First-principles data

Task: estimate the rev-vdW-DF2 result for RuCp2 adsorbed on Ru(0001) precovered with 5.0 O per nm² (1.59 nm² cell).
Answer: shortest C–Ru bond length between adsorbate and surface 2.52 angstrom, maximum Ru-C bond length within the adsorbate 2.20 angstrom and longest C-C bond length in the adsorbate 1.47 angstrom